Nb2C (P-3m1) was studied in DFT-r2SCAN, where its bulk modulus equals 231 GPa.
Within r2SCAN+rVV10, NiRhSb6 (No. 12) is found to have a bulk modulus of 91 GPa.
O5SbTa (No. 15) was studied in DFT-r2SCAN, where its bulk modulus equals 222 GPa.
Within DFT-r2SCAN, Ca4Zr3V8TcO32 (Fmm2) is found to have a bulk modulus of 135 GPa.
Within DFT-r2SCAN, O6Sn2Ti (No. 113) is found to have a bulk modulus of 212 GPa.
Ca2Cu6P5 (No. 139) was studied in r2SCAN+rVV10, where its bulk modulus equals 110 GPa.
Within r2SCAN+rVV10, CaGe3S4 (No. 6) is found to have a bulk modulus of 46 GPa.
Nd5AlTe4 (I4/m) was studied in r2SCAN+rVV10, where its bulk modulus equals 60 GPa.
SbTeSe4 (P2/m) was studied in r2SCAN+rVV10, where its bulk modulus equals 34 GPa.
Gd2Ni3Si (No. 194) was studied in r2SCAN+rVV10, where its bulk modulus equals 127 GPa.
BaO6SrZr2 (No. 65) was studied in DFT-r2SCAN, where its bulk modulus equals 157 GPa.
SrMn2F6 (P-31m) was studied in r2SCAN+U+rVV10, where its bulk modulus equals 68 GPa.
MgZn2-type Ru2Zr (spin-unpolarized) was studied in DFT-r2SCAN, where its bulk modulus equals 233 GPa.
O13Sr5Ti5 (No. 83) was studied in DFT-r2SCAN, where its bulk modulus equals 138 GPa.
Within DFT-r2SCAN, Au4Ba7P (No. 8) is found to have a bulk modulus of 23 GPa.
Within DFT-r2SCAN, V4C3 (Cmmm) is found to have a bulk modulus of 257 GPa.